With r²SCAN+rVV10, we obtain for the reaction Li* + F* + HCl(g) → Li vacancy + LiCl(g) + HF(g) at a top Li atom (originally bonded to 5 F) on (100)-oriented LiF surface (1.18 nm² supercell) (remark: this method missed its lab check on which materials etch) an overall reaction energy per atom removed of 3.79 eV.